Calculated properties

| crystal | system | theory | remark | optical transition level for charge 0 → -1 above E$_V$ of 4H-SiC [eV] | Franck-Condon relaxation energy in charge state -1 after the vertical transition from 0 [eV] | ΔQ between the relaxed geometries of charge states 0 and -1 [amu^½ Å] |
|---|---|---|---|---|---|---|
| Sb_Si near the interface of SiO$_2$ with the polar (0001) and (000-1) faces of 4H-SiC | 1.3 Å into the 4H-SiC from interface 2, the C face, (000-1), of 4H-SiC against SiO2, at a site bonded to 4 C | HSE | one site in one model; a metastable level; includes a wider rearrangement of the stack; not converged with the cell's size; this method missed its lab check; includes rebonding | 3.70 | 2.85 | 8.5 |